AlB2GaInN5 (space group Cm, no. 8) was studied in r2SCAN meta-GGA, where its mh* (harmonic average over directions) equals 0.953 m0 and its highest Gamma-point phonon wavenumber of the calculated cell equals 997.4 cm^-1.

H2SeTeTl2 (space group P-1, no. 2) was studied in HSE06+D3, where its mean nearest-neighbour (NN) distance of tellurium for a coordination number of 9 equals 3.341 Å.

intermetallic Ru2Co (space group C2/c, no. 15) was studied in r2SCAN meta-GGA, where its mean bond length between the Co site and its 12 nearest neighbours equals 2.611 Å.

Within HSE06 hybrid DFT, GeSiSn (space group C2/m, no. 12) ((100) in-plane biaxial strain of -2.4%) is found to have a theoretical minimum direct band gap of 0.782 eV, a ΔE vs. the undeformed cell of 14.35 meV atom⁻¹ and a mean in-plane normal stress in the tension-positive convention of -3.855 GPa.

Within PBEsol+DMFT, AuNi5 (space group Cmmm) is found to have a largest persistent d-electron local moment in the paramagnet of 0.357 μ_B, a largest instantaneous d-electron local moment of 1.034 μ_B and a quasiparticle mass enhancement factor m*/mb of 2.430.

intermetallic PdPt2Bi2 (space group R-3m, no. 166) was studied in MS1, where its enthalpy of formation equals -0.2 eV per atom.

K2LiGaF6 (space group Fm-3m) was studied in HSE06 hybrid DFT, where its theoretical minimum direct band gap equals 9.029 eV.

Within HSE06+D3(BJ), the titanium telluride TiTe3 (space group P21/m, no. 11) is found to have a softest optical mode frequency at q = 0 (negative if unstable) of 39.08 cm^-1.